1. InGaO3 in R3c: PBEsol electron effective mass 0.18 electron masses
2. Sn2GeSiO8 in Cmm2: PBE electron effective mass 0.22 electron masses
3. Cu2O in Pn-3m, +1.2% biaxial strain in the (110) plane: r2SCAN electron effective mass 0.93 electron masses; vs observed: unstrained Cu2O (cuprite, Pn-3m): electron mass = 0.99 m_e (polaron mass, before polaron correction)
4. Sn2CO6 in C222, P = 3 GPa: PBE electron effective mass 0.41 electron masses